First-principles data

| Formula | Case | Method | Remark | Result |
|---|---|---|---|---|
| a free-standing (001) film of 12 cation layers cut from polar orthorhombic (Pca21) ZrO2 | polar axis c, with 1 × (OH⁻ added on the positive face and H⁺ added on the negative face) per 27 Å² cell | r2SCAN+rVV10 | not checked against measurements | percentage change from bulk in the separation of cation layers 1 and 2 (labelled from the positively polarised face) -3.9 %; percentage change from bulk in the separation of cation layers 2 and 3 (labelled from the positively polarised face) -0.6 %; percentage change from bulk in the separation of cation layers 3 and 4 (labelled from the positively polarised face) -0.5 %; percentage change from bulk in the separation of cation layers 4 and 5 (labelled from the positively polarised face) -0.1 %; percentage change from bulk in the separation of cation layers 5 and 6 (labelled from the positively polarised face) -0.1 %; percentage change from bulk in the separation of cation layers 6 and 7 (labelled from the positively polarised face) -0.1 % |
| β-Ga2O3 film (C2/m phase, (010) orientation, free-standing, 10 cation layers) | Miller indices referred to a 12.2 × 3.0 × 5.8 Å cell, under -2% biaxial strain, clean surfaces | r2SCAN+rVV10 | this method missed its lab check | deviation of the cation interplanar spacing d_1,2 from its bulk value (planes indexed from the surface, averaged over the two film surfaces) 14.6 %; deviation of the cation interplanar spacing d_2,3 from its bulk value (planes indexed from the surface, averaged over the two film surfaces) -4.8 %; deviation of the cation interplanar spacing d_3,4 from its bulk value (planes indexed from the surface, averaged over the two film surfaces) 3.2 %; deviation of the cation interplanar spacing d_4,5 from its bulk value (planes indexed from the surface, averaged over the two film surfaces) -1.3 %; deviation of the cation interplanar spacing d_5,6 from its bulk value (planes indexed from the surface, averaged over the two film surfaces) 1.3 % |
| freestanding (001)-oriented HfO2 thin film 8 cation layers thick, cut from the ferroelectric orthorhombic Pca2_1 phase | c as the polar axis, 1×2 slab, 1 O²⁻ removed from the negative side and placed on the positive side in each 52 Å² cell | r2SCAN+rVV10 | not checked against measurements | percentage change from bulk in the separation of cation layers 1 and 2 (labelled from the positively polarised face) 1.3 %; percentage change from bulk in the separation of cation layers 2 and 3 (labelled from the positively polarised face) -1.4 %; percentage change from bulk in the separation of cation layers 3 and 4 (labelled from the positively polarised face) -1.1 %; percentage change from bulk in the separation of cation layers 4 and 5 (labelled from the positively polarised face) -0.2 %; percentage change from bulk in the separation of cation layers 5 and 6 (labelled from the positively polarised face) -0.3 %; percentage change from bulk in the separation of cation layers 6 and 7 (labelled from the positively polarised face) 0.5 % |
| freestanding (101)-oriented Hf0.5Zr0.5O2 thin film 8 cation layers thick, cut from the ferroelectric orthorhombic Pca2_1 phase | adsorbed OH⁻/H⁺ pairs at 2 per 37 Å² (anion on the positive face, cation on the negative), alternately stacked Hf and Zr planes, polar direction parallel to c | r2SCAN+rVV10 | not checked against measurements; it may have no barrier to the lower form; only metastable | percentage change from bulk in the separation of cation layers 1 and 2 (labelled from the positively polarised face) -11.9 %; percentage change from bulk in the separation of cation layers 2 and 3 (labelled from the positively polarised face) 6.4 %; percentage change from bulk in the separation of cation layers 3 and 4 (labelled from the positively polarised face) -6.9 %; percentage change from bulk in the separation of cation layers 4 and 5 (labelled from the positively polarised face) 3.4 %; percentage change from bulk in the separation of cation layers 5 and 6 (labelled from the positively polarised face) -7.6 %; percentage change from bulk in the separation of cation layers 6 and 7 (labelled from the positively polarised face) 4.9 % |
| free-standing (110) film of 11 cation layers cut from zinc blende (F-43m) ZnO | Miller indices referred to a 4.5 × 4.5 × 4.5 Å cell, clean surface | r2SCAN+rVV10 | this method missed its lab check | deviation of the cation interplanar spacing d_1,2 from its bulk value (planes indexed from the surface, averaged over the two film surfaces) -17.6 %; deviation of the cation interplanar spacing d_2,3 from its bulk value (planes indexed from the surface, averaged over the two film surfaces) 4.4 %; deviation of the cation interplanar spacing d_3,4 from its bulk value (planes indexed from the surface, averaged over the two film surfaces) -2.0 %; deviation of the cation interplanar spacing d_4,5 from its bulk value (planes indexed from the surface, averaged over the two film surfaces) 0.7 %; deviation of the cation interplanar spacing d_5,6 from its bulk value (planes indexed from the surface, averaged over the two film surfaces) -0.3 % |
| freestanding anatase (I41/amd) TiO2 (001) slab with 6 cation layers | 2×2 supercell, 8 H2O adsorbed on each surface per 57 Å² cell | r2SCAN+rVV10 | not checked against measurements | deviation of the cation interplanar spacing d_1,2 from its bulk value (planes indexed from the surface, averaged over the two film surfaces) -0.6 %; deviation of the cation interplanar spacing d_2,3 from its bulk value (planes indexed from the surface, averaged over the two film surfaces) -0.2 %; deviation of the cation interplanar spacing d_3,4 from its bulk value (planes indexed from the surface, averaged over the two film surfaces) 0.2 % |
| free-standing rutile (P42/mnm) SnO2(110) slab with 3 cation layers | no adsorbates | r2SCAN+rVV10 | this method missed its lab check | deviation of the cation interplanar spacing d_1,2 from its bulk value (planes indexed from the surface, averaged over the two film surfaces) 1.2 % |
| free-standing rutile (P42/mnm) GeO2(100) slab with 4 cation layers | no adsorbates | r2SCAN+rVV10 | this method missed its lab check | deviation of the cation interplanar spacing d_1,2 from its bulk value (planes indexed from the surface, averaged over the two film surfaces) 0.0 %; deviation of the cation interplanar spacing d_2,3 from its bulk value (planes indexed from the surface, averaged over the two film surfaces) 0.5 % |